Computed values

cubic Zn8Se7S (F-43m, cubic) by r2SCAN meta-GGA → highest phonon frequency ω_max 295 cm^-1, frequency of the highest longitudinal optical (LO) mode at the Γ point 290 cm^-1, mean phonon frequency 161 cm^-1, Debye characteristic temperature from the first moment of the phonon spectrum 309 K, largest phonon band gap 36 cm^-1, zero-point energy (ZPE) 29.9 meV atom⁻¹